Calculated properties

1. Al diffusion along the Σ13 (510)[001] symmetric tilt grain boundary in bcc Mo: RPBE (remark: the same calculation in r2SCAN missed its lab check; may depend on the cell's width) activation energy in the easiest direction minus the bulk value -1.56 eV, effective boundary activation energy with segregation, Q_gb + E_seg, minus the bulk activation energy (lowest-Q direction) -1.83 eV
2. Ag diffusion along the coincidence interface of Cu(111) with β-Si3N4(0001), matched at 9:1 surface cells, rotated by 0°, Si3N4 strained by -0.3% and -0.3%: r2SCAN meta-GGA (remark: this method missed its lab check; an idealized interface; may depend on the cell's width) activation energy in the easiest direction minus the bulk value -0.17 eV, effective boundary activation energy with segregation, Q_gb + E_seg, minus the bulk activation energy (lowest-Q direction) -0.47 eV
3. Cl diffusion along the Σ5(210)[001] STGB in fcc Cu: GGA-PBEsol (remark: the same calculation in r2SCAN missed its lab check; may depend on the cell's width) activation energy in the easiest direction minus the bulk value -0.70 eV, effective boundary activation energy with segregation, Q_gb + E_seg, minus the bulk activation energy (lowest-Q direction) -1.85 eV
4. Cu diffusion along the coincidence interface of Ru(0001) with bcc Ta(110), matched at 6:5 surface cells, rotated by 19.5°, Ta strained by 0.2% and -1.8%: RPBE (remark: the same calculation in r2SCAN missed its lab check; an idealized interface; metastable, as the host can rebuild around the defect; may depend on the cell's width) activation energy in the easiest direction minus the bulk value -1.12 eV, effective boundary activation energy with segregation, Q_gb + E_seg, minus the bulk activation energy (lowest-Q direction) -1.59 eV
5. diffusion of titanium along the Σ5 (210)[001] symmetrical tilt grain boundary in body-centered cubic tungsten: r2SCAN meta-GGA (remark: this method missed its lab check; may depend on the cell's width) activation energy in the easiest direction minus the bulk value -2.57 eV, effective boundary activation energy with segregation, Q_gb + E_seg, minus the bulk activation energy (lowest-Q direction) -2.66 eV
6. O interface diffusion at the Mo(110) ∥ Ru(0001) CSL interface, matched at 15:16 surface cells, rotated by 24.7°, Ru strained by 3% and 0.9%: RPBE (remark: the same calculation in r2SCAN missed its lab check; an idealized interface; the path in the bulk is nearly flat, and its top is unsure) activation energy in the easiest direction minus the bulk value 0.68 eV, effective boundary activation energy with segregation, Q_gb + E_seg, minus the bulk activation energy (lowest-Q direction) -0.24 eV